First-principles data

Task: estimate the r²SCAN on HSE06 geometries result for Pt at an interstitial site in wurtzite gallium(III) nitride (space group P63mc, no. 186) (charge +1, spin 1/2, about C1 symmetry, nucleus: Pt with 3 N at 1.95 to 2.45 Å and 5 Ga at 2.23 to 2.67 Å, part of the defect and with the most spin) (remark: transition-metal guests' couplings missed their lab check; much of the isotropic part may be the PAW potential's error; the orbital term is left out, and may be large; in a test radical the isotropic part was over 25% off the all-electron value).
Answer: isotropic ¹⁹⁵Pt hyperfine coupling constant A_iso -341 MHz

Task: estimate the r²SCAN on HSE06 geometries result for a Pt substitutional on Si in 4H-silicon carbide (space group P63mc, no. 186) (4H polytype, charge -2, spin 1, on the hexagonal site of Si, about C3v symmetry, nucleus: Pt with 4 C at 2.09 to 2.13 Å, part of the defect and with the most spin) (remark: transition-metal guests' couplings missed their lab check; the ground state is unsure; much of the isotropic part may be the PAW potential's error; the orbital term is left out, and may be large; in a test radical the isotropic part was over 25% off the all-electron value).
Answer: isotropic ¹⁹⁵Pt hyperfine coupling constant A_iso -354 MHz